Calculated properties

formula & space group & case & theory & result \\
\hline
Co5Al7 & Amm2 & - & DFT (PBEsol) & electronic density of states near the Fermi level (within about 0.4 eV) 0.820 states/eV per atom; near-E$_F$ spin polarization -10.41 %; largest local magnetic moment (spin contribution) 0.294 Bohr magnetons \\
Fe$_2$Pd$_8$Ni & C2/m, No. 12 & - & DFT (r2SCAN) & electronic density of states near the Fermi level (within about 0.4 eV) 0.766 states/eV per atom; near-E$_F$ spin polarization -55.66 %; largest local magnetic moment (spin contribution) 3.457 Bohr magnetons \\
Ti$_7$Rh$_6$ & R$\bar{3}$m, No. 166 & - & DFT (r2SCAN) & electronic density of states near the Fermi level (within about 0.4 eV) 1.007 states/eV per atom \\
CoAu2CuBi2 & C2/m & - & SOGGA & electronic density of states near the Fermi level (within about 0.4 eV) 0.694 states/eV per atom; largest local magnetic moment (spin contribution) 1.122 Bohr magnetons \\
UCu$_4$Al$_8$ & I4/mmm, No. 139 & - & hybrid DFT (HSE06) & electronic density of states near the Fermi level (within about 0.4 eV) 0.348 states/eV per atom; near-E$_F$ spin polarization 26.10 %; largest local magnetic moment (spin contribution) 2.112 Bohr magnetons \\
La2PdAuAg4 & P1 & P1 order with 67% unlike pairs & DFT (PBEsol) & electronic density of states near the Fermi level (within about 0.4 eV) 0.360 states/eV per atom; energy relative to the C2 ordering 1.297 meV per atom \\
ordered HfTa$_{0.5}$Nb$_{0.5}$Cr$_4$ & P$\bar{4}$m2, No. 115 & - & DFT (PBEsol) & electronic density of states near the Fermi level (within about 0.4 eV) 0.755 states/eV per atom; shear modulus (VRH average) 85.73 GPa; E$_{Hill}$ 228.8 GPa; elastic modulus C$_{11}$ 346.4 GPa; elastic modulus C$_{12}$ 165.0 GPa; elastic modulus C$_{13}$ 177.5 GPa \\
pyrite IrO$_2$ & - & - & mBEEF & electronic density of states near the Fermi level (within about 0.4 eV) 0.625 states/eV per atom \\